Calculated properties

With rVV10, we obtain for a neutral Va_Te center (site 2 of 4) in monoclinic HfZr2VTe8 in P2/m (supercell size: 24 atoms) a DOS near EF (about ±0.4 eV) of 0.587 states/eV per atom, a spin polarisation near the Fermi level of 37.50 %, a net μ_spin per cell of 4.131 μ_B and a maximum local spin moment of 1.720 μ_B.

With r²SCAN+SOC, we obtain for tetragonal Mg2Ga5 in I4/mmm a DOS near EF (about ±0.4 eV) of 0.229 states/eV per atom.